We ran vdW-DF2 on a Ni_In center in InNbO4 (P2/c) (1 in 4) (remark: doubtful: it includes the strain energy of another functional's geometry) and found that its substitution energy is 3.0 eV.

When a Ni_Si center in Si2CN4 (Pc) (1 in 8) is calculated with HSE (remark: doubtful: the cell isn't fully relaxed), the substitution energy is 6.5 eV.

We ran BEEF-vdW on a Sn_Pt center in NaPt3O4 (Pm-3n) (1 in 12) and found that its substitution energy is -2.0 eV.

When a Be_Zn center in Ag2ZnSiO4 (Pc) (1 in 4) is calculated with r²SCAN, the substitution energy is -2.4 eV.

We ran r²SCAN on a Zn_Ag center in Cs4Au3Ag (Pmm2) (1 in 4) and found that its substitution energy is -0.1 eV.

We ran r²SCAN+rVV10 on a Tl_In center in Ba2AuInO4 (P4/mmm) (1 in 4) and found that its substitution energy is 3.2 eV.

When a Zn_Al center in V2Ir3Al (P4/mmm) (1 in 4) is calculated with r²SCAN, the substitution energy is 1.4 eV.

We ran r²SCAN+SOC on a Si_As center (site 3 of 4) in Al4As3Sb (Cm) (1 in 12) (remark: doubtful: it includes the strain energy of another functional's geometry) and found that its substitution energy is 2.1 eV.

When a Ru_Fe center in CaIrFeGe2 (I-4m2) (1 in 5) is calculated with SCAN+rVV10 (remark: doubtful: it includes the strain energy of another functional's geometry), the substitution energy is -1.0 eV.

When Ge substituting for Zn (site 1 of 8) in ZnS (P3m1) (1 in 24) is calculated with r²SCAN+rVV10, the substitution energy is 2.8 eV.

We ran PET-OMAD-S (machine-learned potential) on a Zn_Ge center (next to 4 Ge, 1 Nb, 5 Si and 4 Ti) in Ti3NbGe5Si3 (P2) (1 in 15) and found that its substitution energy is 0.7 eV.

We ran GGA-PBEsol on a Se_Cl center in KClF2 (R-3m) (1 in 8) and found that its substitution energy is 0.7 eV.

When a Zn_Ca center in Ca3AlO (Pm-3m) (1 in 24) is calculated with MACE-MPA-0 (machine-learned potential), the substitution energy is 1.4 eV.

When an O_C center in rocksalt ThC (1 in 16) is calculated with GGA-PBEsol (remark: doubtful), the substitution energy is -5.9 eV.

When a Sc_In center in zincblende InSb (F-43m) (1 in 16) is calculated with r²SCAN, the substitution energy is -0.7 eV.

When a Si_P center in GaAlPAs (P3m1) (1 in 9) is calculated with MACE-MPA-0 (machine-learned potential), the substitution energy is 1.7 eV.